DFT results

- cubic Y2O3 in Ia-3, Ge on Y's site, charge 0, spin 1/2, on the Y site with 6 O at a mean 2.28 Å, about C3 symmetry, nucleus: Y with 6 O at 2.26 to 2.31 Å, 5.17 Å from the atom with the most spin, mean of 3 alike: PBEsol on HSE06 geometries (remark: this charge is never the stable one; the isotropic part lacks core polarization) isotropic hyperfine constant a of yttrium-89 -1.03 MHz, anisotropic ⁸⁹Y hyperfine parameter b (A∥ = a + 2b) -0.03 MHz